Computed values

We ran DFT-PBEsol on Au2In2Sb (P-3m1) (-3% uniaxial strain along [11-20]) and found that its mean atomic volume is 23 Å³ per atom.

When SnGeSeTe (Pm) is calculated with MS1, the mean atomic volume is 28 Å³ per atom.